DFT results

1. conversion of adsorbed Cp to adsorbed CHCHCHCHCH on Rh(100): optB88-vdW//rev-vdW-DF2 (remark: the same calculation in rev-vdW-DF2 missed its lab check) activation barrier from the adsorbed reactant 1.06 eV
2. beta-Si3N4, nitrogen vacancy paired with titanium at the silicon position (VN–TiSi), on N bonded to 3 Si at 1.74 Å on average, magnetization 1 μB per cell at charge -2 and 2 μB per cell at charge -3: DD-r2SCAN (remark: the spin is unsure) transition level above valence band (-2/-3) 6.10 eV, transition level below conduction band (-2/-3) 0.85 eV
3. clean AlSb (110), reaction Zn(C2H5)2(g) → ZnC2H5* + C2H5* (dissociative adsorption; ZnC2H5 goes to the Sb atom and C2H5 to the Al atom) at two bonded surface atoms (bare Al and bare Sb), surface cell area 1.61 nm²: RPBE//r2SCAN+rVV10 (remark: not checked against measurements) adsorption energy before reaction (negative if bound) 0.07 eV, reaction energy (from the separated reactants to the product) -0.60 eV
4. (100)-oriented Si slab with a 2×1 reconstruction and every dimer atom singly terminated by Br, one impact of a neutral 75 eV Ar atom, normal incidence (polar angle 0°), impact parameter 0.1 Å to the highest atom (Br), 0.10 Å to Br 2.1 Å above the top and 0.70 Å to Si at the top, slab temperature 0 K: r2SCAN+rVV10 on r2SCAN geometries (remark: not checked against measurements; the slab is thin for this impact; not converged with the k-mesh; one trajectory, not a mean) lasting energy change (of the relaxed slab and whatever left it, at rest, over the untouched slab and the free projectile) 16.55 eV
5. a-HfO2, initially bare, with O swapped for 2 Cl at 0.8 nm⁻², recoil ejection of Hf from the surface, out-of-plane outward kick to Hf, recoil energy 18.69 eV, surface bonds 5 Hf-O and 1 Hf-Cl, 1.50 Å below the highest atom, 1.19 nm² cell, T 0 K, one MD run: r2SCAN molecular dynamics (remark: a learned potential made the glass) angle of its flight from the normal (as the HfClO2 comes clear) 24 degrees, kinetic energy of its lateral motion (as the HfClO2 comes clear) 0.30 eV, kinetic energy of its rotation and vibration (as the HfClO2 comes clear) 1.13 eV, kinetic energy of the slab (as the HfClO2 comes clear) 1.52 eV, largest displacement in the slab (as the HfClO2 comes clear) 0.84 Å
6. pristine TiN(100), one impact of a neutral 25 eV F atom, perpendicular impact, aimed 1.08 Å laterally from a surface N at the very top and 1.12 Å from a Ti atom 0.2 Å beneath the top, 0 K slab: r2SCAN molecular dynamics (remark: one trajectory, not a mean) greatest depth of the F (below the host's highest atom, negative above it) 0.16 Å, closest approach of the projectile to any N atom 1.48 Å, closest approach of the projectile to any Ti atom 1.30 Å, greatest recoil energy of any of the slab's Ti atoms 7.29 eV, greatest recoil energy of any of the slab's N atoms 6.58 eV
7. amorphous indium gallium oxide with an atomic In:Ga ratio of 2:1, O atom (bonded to 1 In and 2 Ga; 3.11 Å from the defect) at an O vacancy (charge 0; the missing O was bonded to 2 In and 1 Ga; nearest metals Ga at 1.6 Å, In at 1.9 Å, In at 2.6 Å, Ga at 3.1 Å and In at 3.6 Å): r2SCAN meta-GGA (remark: such values missed their lab check; a learned potential made the glass) quadrupole coupling C_Q of ¹⁷O 4.68 MHz, field-gradient asymmetry η 0.23
8. clean tantalum (110) surface, reaction ZnEt2 → ZnEt* + Et* (dissociative adsorption), surface cell area 1.23 nm²: RPBE//r2SCAN+rVV10 (remark: r2SCAN+rVV10 missed its lab check on barriers) activation barrier (from the adsorbed state) 0.07 eV, transition-state energy (relative to the separated reactants) -0.49 eV, reverse barrier 1.05 eV